Computed values

With HSE06, we obtain for Cd on Sn's site in rutile SnO2 (space group P42/mnm) (charge +1, spin 3/2, about C1 symmetry, nucleus: Cd with 6 O at 2.11 to 2.31 Å, part of the defect, 2.3 Å from the atom with the most spin) (remark: the isotropic part lacks core polarization) a smallest-magnitude eigenvalue of the ¹¹¹Cd hyperfine tensor A of 214 MHz, a cadmium-111 principal hyperfine constant of middle magnitude of 219 MHz and a ¹¹¹Cd principal hyperfine coupling of largest magnitude of 280 MHz.